Calculated properties

[DD-PBE0 on HSE06 geometries] 4H-SiC, missing silicon atom neighboring oxygen at the carbon position (v_Si–O_C), 4H polytype, charge +1, spin 3/2, on the hexagonal site of C and the quasi-cubic site of Si, about Cs symmetry, nucleus: C with 4 Si at 1.88 to 1.90 Å, 2.9 Å from the atom with the most spin, mean of 3 alike (remark: a state with opposed spins is lower; not HSE06's ground state): isotropic ¹³C hyperfine coupling a = 6.79 MHz, axial ¹³C hyperfine coupling b (A∥ = a + 2b) = 1.79 MHz, net spin on the atom (in its Voronoi cell) = 0.048 electrons